First-principles data

| formula | theory | remark | reaction energy at infinite separation of the adsorbed species [eV] |
|---|---|---|---|
| breakdown of CH3N(CH2)CH3 already adsorbed on Al-terminated θ-CuAl2(001) into co-products N(CH3)2* and CH2* | rev-vdW-DF2 | not checked against measurements | -0.84 |